First-principles data

Calculations on a sheet of Sn2SeTe3 with PW91 (remark: doubtful: it includes the strain energy of another functional's geometry) yield a heat of formation of -0.11 eV per atom.
With PET-OMat-S+D3(BJ) (machine-learned potential), we obtain for Li8ZrO6 [No. 148] a cell volume per atom of 8.7 Å^3/atom.